DFT results

According to HSE06, neutral Cu_{Co} in CuCo3Ni2S8 (R3m) (28-atom supercell, elemental reference states) (remark: doubtful: it includes the strain energy of another functional's geometry) has a formation energy of 2.0 eV.
At the OFR2 level, neutral Vac_{La} in LaAuGa2 (R-3m) (32-atom supercell, elemental reference states) (remark: doubtful: it includes the strain energy of another functional's geometry) shows a formation energy of 3.9 eV.
At the r2SCAN level, neutral Vac_{Sr} (3-fold site) in Sr5Pd2Sn (Fmmm) (32-atom supercell, elemental reference states) shows a formation energy of 1.4 eV.
According to r2SCAN, neutral Y_{i} in Y2Ru3CoSi4 (P-4m2) (30-atom supercell, elemental reference states) has a formation energy of 5.8 eV.
At the PBEsol level, a neutral Sc vacancy in Sc2MnAgC (P4/mmm) (30-atom cell, from the pure elements) (remark: not the ground state; doubtful: the cells may be in different spin or electronic states, so their differences needn't come from the stated change) shows a formation energy of 3.6 eV.
At the LDA level, a neutral N vacancy (site 1 of 6) in ScAl2N3 (Cm) (36-atom cell, from the pure elements) (remark: doubtful: it includes the strain energy of another functional's geometry) shows a formation energy of 4.9 eV.
According to PBEsol, neutral Vac_{Sr} in Sr2IrZn7 (P-4m2) (30-atom supercell, elemental reference states) has a formation energy of 3.1 eV.
At the WC level, a neutral Zn vacancy (6-fold site) in LaTi2Zn9 (C2/m) (36-atom cell, from the pure elements) (remark: doubtful: it includes the strain energy of another functional's geometry) shows a formation energy of 1.9 eV.
According to r2SCAN+rVV10, neutral Vac_{O} (site 5 of 5) in Lu2Si2O7 (P21/m) (44-atom supercell, elemental reference states) has a formation energy of 6.3 eV.
According to LDA, neutral Vac_{Cu} in ScTiCu4Al2 (Fddd) (32-atom supercell, elemental reference states) (remark: doubtful: it includes the strain energy of another functional's geometry) has a formation energy of 1.2 eV.
According to BLYP, neutral Ni_{Ag} in Ni4AgAl5 (P4/mmm) (40-atom supercell, elemental reference states) (remark: doubtful: it includes the strain energy of another functional's geometry) has a formation energy of -1.3 eV.
At the PBEsol level, neutral Vac_{Ta} in HfTaC2 (R-3m) (28-atom supercell, elemental reference states) shows a formation energy of 6.7 eV.
At the LDA level, neutral Vac_{Ti} in TiSiGe (Fdd2) (36-atom supercell, elemental reference states) (remark: doubtful: it includes the strain energy of another functional's geometry) shows a formation energy of 3.9 eV.
According to r2SCAN, a neutral O vacancy (site 2 of 6) in MgZn2O3 (Pm) (24-atom cell, from the pure elements) has a formation energy of 4.6 eV.
According to r2SCAN+rVV10, neutral Vac_{O} (next to 1 B) in Ba2PbB6O12 (R-3) (42-atom supercell, elemental reference states) has a formation energy of 6.2 eV.
According to r2SCAN+D3(BJ)-ATM, neutral S_{i} in Cd3Hg3S5Se (P1) (36-atom supercell, elemental reference states) has a formation energy of 1.3 eV.
At the MS1 level, neutral Vac_{Tl} (site 1 of 2) in NaTl3Br4 (Cmmm) (32-atom supercell, elemental reference states) (remark: doubtful: it includes the strain energy of another functional's geometry) shows a formation energy of 1.6 eV.
At the HSE06 level, neutral In_{Al} (site 2 of 2) in In2Ga3Al2Sb7 (Imm2) (28-atom supercell, elemental reference states) (remark: doubtful: it includes the strain energy of another functional's geometry) shows a formation energy of 0.2 eV.
According to r2SCAN+SOC, neutral Vac_{Pt} (next to 12 Pt) in MoPt7 (I4/mmm) (Pt-rich environment, 40 atoms per supercell) (remark: doubtful: it includes the strain energy of another functional's geometry) has a formation energy of 1.0 eV.
At the PBEsol level, a neutral C vacancy (next to 6 Nb) in Nb3TiC2Sn2 (P3m1) (32-atom cell, from the pure elements) (remark: doubtful) shows a formation energy of 2.2 eV.
At the PBEsol level, neutral Sb_{Sr} in Sr4Sb3 (I-43d) (Sr-rich environment, 28 atoms per supercell) shows a formation energy of 4.1 eV.
According to PBEsol, neutral Vac_{Cu} (next to 6 Al and 4 Cu) in CoCu5Al4 (C2/m) (30-atom supercell, elemental reference states) has a formation energy of 1.1 eV.
At the PBEsol level, neutral O_{i} in BaH2O7Br2 (C2/c) (24-atom supercell, elemental reference states) shows a formation energy of 0.9 eV.
According to r2SCAN, neutral Va_{C} (next to 4 Nb and 2 V) in NbVC (C2/m) (36-atom supercell, elemental reference states) has a formation energy of 2.8 eV.
At the SevenNet-l3i5 (machine-learned potential) level, a neutral In-on-Te antisite in In2Te (P-3m1) (54-atom cell, In-rich) (remark: doubtful: it relaxed to a cell whose proportions differ from the given one's by over 8%) shows a formation energy of 0.5 eV.
According to r2SCAN+rVV10, neutral Cl_{i} in Na2CdSnCl6 (R3) (40-atom supercell, elemental reference states) has a formation energy of 0.5 eV.
According to r2SCAN, neutral Al_{Zn} in Zn3Al2Te6 (R3) (33-atom supercell, elemental reference states) has a formation energy of 1.4 eV.
At the MACE-MPA-0 (machine-learned potential) level, neutral Rh_{La} in La2Rh3Au (R-3m) (24-atom supercell, elemental reference states) shows a formation energy of 2.2 eV.
At the HSE06 level, neutral P_{i} in YRh3P (I4mm) (25-atom supercell, elemental reference states) (remark: doubtful: it includes the strain energy of another functional's geometry) shows a formation energy of -0.2 eV.
According to SevenNet-l3i5 (machine-learned potential), neutral Vac_{Ni} (next to 4 Cu and 8 Ni) in Ni3Cu (Cmmm) (Ni-rich environment, 32 atoms per supercell) has a formation energy of 1.2 eV.
At the TPSS level, neutral Vac_{Bi} (site 2 of 3) in MgBi4O8 (P-1) (26-atom supercell, elemental reference states) (remark: doubtful: it includes the strain energy of another functional's geometry) shows a formation energy of 5.6 eV.
According to PET-MAD-S 1.6 (machine-learned potential), neutral Pd_{Zn} in NbPd5Zn (P4/mmm) (28-atom supercell, elemental reference states) has a formation energy of 1.6 eV.